{"compound": "CH3NC(CH3)N(a) → CH3NC(CH2)N(a) + H(a) on the Al-terminated (100) face of NiAl", "method": "harmonic transition-state theory on RPBE//rev-vdW-DF2", "log₁₀ of the forward rate constant kf (s⁻¹) at 200 °C": 0.7, "log₁₀ of the forward rate constant kf (s⁻¹) at 300 °C": 2.8, "log₁₀ of the forward rate constant kf (s⁻¹) at 400 °C": 4.2, "log10 of the reverse rate coefficient in s⁻¹ per surface site at 300 °C, for unit coverages of the reacting species": -0.4}
{"compound": "the reaction SiHCl3* → SiHCl2* + Cl* on Si-terminated IrSi(011) (axes b < a < c) precovered with 7.6 Cl per nm²", "system": "1.57 nm² cell", "method": "harmonic transition-state theory on RPBE//rev-vdW-DF2", "remark": "the layer rearranges into a higher form than its reference, and a lower one may exist; may be too fast, as any rise to the separated fragments isn't counted; the reactant is unbound in this method, so this means little", "log₁₀ of the forward rate constant kf (s⁻¹) at 200 °C": -23.1, "log₁₀ of the forward rate constant kf (s⁻¹) at 300 °C": -17.1, "log₁₀ of the forward rate constant kf (s⁻¹) at 400 °C": -12.8}
{"compound": "the reaction ZrF4* + AlI2* → AlFI2* + ZrF3* on Al-terminated D023-ZrAl3(110)", "method": "harmonic transition-state theory on r2SCAN+rVV10//rev-vdW-DF2", "remark": "the same calculation in rev-vdW-DF2 missed its lab check on barriers", "log10(kf/s⁻¹) at 200 °C, per site at unit coverages": 3.9, "log10(kf/s⁻¹) at 300 °C, per site at unit coverages": 5.6, "log10(kf/s⁻¹) at 400 °C, per site at unit coverages": 6.8, "log10 of the reverse rate coefficient in s⁻¹ per surface site at 300 °C, for unit coverages of the reacting species": 9.7}
{"compound": "the reaction MoOCl3* → MoOCl2* + Cl* on Mo(110) precovered with 10.7 NH per nm²", "system": "1.12 nm² cell", "method": "harmonic transition-state theory on RPBE//rev-vdW-DF2", "remark": "the layer rearranges into a higher form than its reference, and a lower one may exist; it may split as it lands; may be too fast, as any rise to the separated fragments isn't counted", "log₁₀ of the forward rate constant kf (s⁻¹) at 200 °C": 9.5, "log₁₀ of the forward rate constant kf (s⁻¹) at 300 °C": 10.0, "log₁₀ of the forward rate constant kf (s⁻¹) at 400 °C": 10.4}
{"compound": "CH3C(CH3)N(a) → CH3CCH3(a) + N(a) on the Al-terminated (10-11) face of Ni2Al3", "method": "harmonic transition-state theory on optB88-vdW//rev-vdW-DF2", "remark": "the same calculation in rev-vdW-DF2 missed its lab check on barriers", "log₁₀ of the forward rate constant kf (s⁻¹) at 200 °C": 6.6, "log₁₀ of the forward rate constant kf (s⁻¹) at 300 °C": 7.9, "log₁₀ of the forward rate constant kf (s⁻¹) at 400 °C": 8.8, "log10 of the reverse rate coefficient in s⁻¹ per surface site at 300 °C, for unit coverages of the reacting species": -0.6}
{"compound": "reaction Cu(Me-amd)* → Cu* + Me-amd* on Al-terminated θ-CuAl2(001) precovered with 6.2 C2H5 per nm²", "system": "1.46 nm² cell, Me-amd: N,N'-dimethylacetamidinate", "method": "harmonic transition-state theory on RPBE//rev-vdW-DF2", "remark": "the surface itself rearranges; the layer rearranges into a higher form than its reference, and a lower one may exist; the layer has a lower arrangement that the search missed; the barrier may be far too high, as the path may not begin at the reactant's lowest pose; the saddle has no imaginary mode on a rigid slab; may be too fast, as any rise to the separated fragments isn't counted; the reactant is unbound in this method, so this means little", "log₁₀ of the forward rate constant kf (s⁻¹) at 200 °C": 6.3, "log₁₀ of the forward rate constant kf (s⁻¹) at 300 °C": 7.2, "log₁₀ of the forward rate constant kf (s⁻¹) at 400 °C": 7.8}
{"compound": "surface reaction CH2C(CH2)NCCH2_ads → CH2CNCCH2_ads + CH2_ads at the Co/Si-terminated (110) surface of CoSi2", "method": "harmonic transition-state theory on RPBE//rev-vdW-DF2", "log₁₀ of the forward rate constant kf (s⁻¹) at 200 °C": -1.0, "log₁₀ of the forward rate constant kf (s⁻¹) at 300 °C": 1.5, "log₁₀ of the forward rate constant kf (s⁻¹) at 400 °C": 3.3, "log10 of the reverse rate coefficient in s⁻¹ per surface site at 300 °C, for unit coverages of the reacting species": -0.3}
{"compound": "the reaction RhCl(CO)2* + Si* → Rh(CO)2* + SiCl* on Rh(100)", "method": "harmonic transition-state theory on RPBE//rev-vdW-DF2", "remark": "a lower path, on which other bonds change too, may exist", "log10(kf/s⁻¹) at 200 °C, per site at unit coverages": 6.2, "log10(kf/s⁻¹) at 300 °C, per site at unit coverages": 7.4, "log10(kf/s⁻¹) at 400 °C, per site at unit coverages": 8.3, "log10 of the reverse rate coefficient in s⁻¹ per surface site at 300 °C, for unit coverages of the reacting species": 1.9}
{"compound": "the reaction Ru(dmbd)(CO)3* + O* → Ru(CH3C(CH)C(CH2)CH3)(CO)3* + OH* on Ru(10-15) precovered with 5.9 O per nm²", "system": "1.69 nm² cell, dmbd: 2,3-dimethylbutadiene", "method": "harmonic transition-state theory on RPBE//rev-vdW-DF2", "remark": "the layer rearranges into a higher form than its reference, and a lower one may exist; the search may have missed a lower arrangement of the layer; only an estimate, as no saddle converged; may be too fast, as any rise to the separated fragments isn't counted", "log10(kf/s⁻¹) at 200 °C, per site at unit coverages": -8.2, "log10(kf/s⁻¹) at 300 °C, per site at unit coverages": -4.4, "log10(kf/s⁻¹) at 400 °C, per site at unit coverages": -1.7}
{"compound": "the reaction CH2CCHC* → CH2C* + CHC* on Ir(111) precovered with 3.9 O per nm²", "system": "1.03 nm² cell", "method": "harmonic transition-state theory on r2SCAN+rVV10//rev-vdW-DF2", "remark": "the same calculation in rev-vdW-DF2 missed its lab check on clean surfaces' barriers", "log₁₀ of the forward rate constant kf (s⁻¹) at 200 °C": -1.4, "log₁₀ of the forward rate constant kf (s⁻¹) at 300 °C": 1.3, "log₁₀ of the forward rate constant kf (s⁻¹) at 400 °C": 3.2, "log10 of the reverse rate coefficient in s⁻¹ per surface site at 300 °C, for unit coverages of the reacting species": 3.8}
{"compound": "reaction cyclo[CH2CH2CH2CH2CH2CH2CHCH]* → cyclo[CH2CH2CH2CHCH2CH2CHCH]* + H* on Al/Cu-terminated η2-CuAl(001) (axes b < c < a)", "method": "harmonic transition-state theory on optB88-vdW//rev-vdW-DF2", "remark": "the same calculation in rev-vdW-DF2 missed its lab check on barriers", "log₁₀ of the forward rate constant kf (s⁻¹) at 200 °C": -8.2, "log₁₀ of the forward rate constant kf (s⁻¹) at 300 °C": -4.3, "log₁₀ of the forward rate constant kf (s⁻¹) at 400 °C": -1.5, "log10 of the reverse rate coefficient in s⁻¹ per surface site at 300 °C, for unit coverages of the reacting species": -1.6, "log10 of the reactive sticking probability at 300 °C": -9.2}
{"compound": "decomposition of chemisorbed or physisorbed RuCl4 to surface-bound RuCl3 and Cl on Al/Ru-terminated RuAl(110)", "method": "harmonic transition-state theory on RPBE//rev-vdW-DF2", "remark": "it probably has a faster way to split", "log₁₀ of the forward rate constant kf (s⁻¹) at 200 °C": 7.7, "log₁₀ of the forward rate constant kf (s⁻¹) at 300 °C": 8.7, "log₁₀ of the forward rate constant kf (s⁻¹) at 400 °C": 9.3, "log10 of the reverse rate coefficient in s⁻¹ per surface site at 300 °C, for unit coverages of the reacting species": 11.7, "log10 of the reactive sticking probability at 300 °C": 0.0}
{"compound": "SiCl4* ⟶ SiCl3* + Cl* on a 9.1 nm⁻² Cl-precovered, Si-terminated NbSi2(10-12) surface", "system": "simulation cell of 1.53 nm² in the surface plane", "method": "harmonic transition-state theory on optB88-vdW//rev-vdW-DF2", "remark": "the same calculation in rev-vdW-DF2 missed its lab check on clean surfaces' barriers; the surface itself rearranges; the layer rearranges into a lower form than its reference; the layer has a lower arrangement that the search missed; the barrier may be too high, as the path starts above the reactants' lowest state; counts from the reactant's rearranged layer; the top may be too high, as its layer is in a higher form than the reactant's; the search may have missed a lower arrangement of the layer; may include a further rebuilding of the surface; the barrier may be too low, as DFT didn't follow the whole path; may be too fast, as any rise to the separated fragments isn't counted", "log₁₀ of the forward rate constant kf (s⁻¹) at 200 °C": -9.7, "log₁₀ of the forward rate constant kf (s⁻¹) at 300 °C": -5.8, "log₁₀ of the forward rate constant kf (s⁻¹) at 400 °C": -3.0}
{"compound": "reaction NiCp(NO)* → Ni(cyclo[CCHCHCHCH])(NO)* + H* on Si-terminated NiSi2(111) precovered with 5.2 I per nm²", "system": "simulation cell of 1.15 nm² in the surface plane", "method": "harmonic transition-state theory on r2SCAN+rVV10//rev-vdW-DF2", "remark": "the same calculation in rev-vdW-DF2 missed its lab check on clean surfaces' barriers; an adsorbed state may be short-lived; may be too fast, as any rise to the separated fragments isn't counted", "log₁₀ of the forward rate constant kf (s⁻¹) at 200 °C": 1.0, "log₁₀ of the forward rate constant kf (s⁻¹) at 300 °C": 3.3, "log₁₀ of the forward rate constant kf (s⁻¹) at 400 °C": 4.9}
{"compound": "reaction Hf(MeCp)2N* + H* → Hf(MeCp)N* + MeCpH* on Hf/N-terminated HfN(100)", "system": "MeCpH: 1-methylcyclopentadiene", "method": "harmonic transition-state theory on optB88-vdW//rev-vdW-DF2", "remark": "the same calculation in rev-vdW-DF2 missed its lab check on barriers; an adsorbate's ring lies on the surface, and has nearly left its metal; the saddle is only one stage's, and another may be higher; the barrier may be far too high, as the path may not begin at the reactant's lowest pose; DFT didn't follow the whole path", "log10(kf/s⁻¹) at 200 °C, per site at unit coverages": -7.8, "log10(kf/s⁻¹) at 300 °C, per site at unit coverages": -4.2, "log10(kf/s⁻¹) at 400 °C, per site at unit coverages": -1.7}
{"compound": "reaction Ni(acac)2* → Ni(CH3C(O)CHC(CH2)O)(acac)* + H* on Ni/Si-terminated NiSi(111) precovered with 1.3 acac per nm²", "system": "1.54 nm² cell, acac: acetylacetonate", "method": "harmonic transition-state theory on optB88-vdW//rev-vdW-DF2", "remark": "the same calculation in rev-vdW-DF2 missed its lab check on clean surfaces' barriers; may be too fast, as any rise to the separated fragments isn't counted", "log₁₀ of the forward rate constant kf (s⁻¹) at 200 °C": 1.5, "log₁₀ of the forward rate constant kf (s⁻¹) at 300 °C": 3.5, "log₁₀ of the forward rate constant kf (s⁻¹) at 400 °C": 4.8, "log10 of the reactive sticking coefficient at 300 °C, neglecting site blocking by the layer": 0.0}